Computed values

PBE predicts that a (100) film of PtZnAl4 (about 9 Å thick, with Tl for the outermost Al) has a N(E) within ~0.2 eV of EF of 0.449 states/eV per atom.